First-principles data

1. Mn_5 on fully CH3-terminated Si(111) (one CH3 on each top Si atom), lowest flat-lying form: r²SCAN+rVV10 (remark: the flat form may be barely stable, or a saddle; its magnetic state differs between methods) r_min(Mn-Mn) within the cluster 2.63 Å, d_min to surface H 2.84 Å, overall charge state of the cluster from Bader charge analysis 0.16 e, net Hirshfeld spin moment of the cluster 24.7 μ_B, adhesion energy relative to the free cluster frozen in its supported geometry (positive = bound) 0.68 eV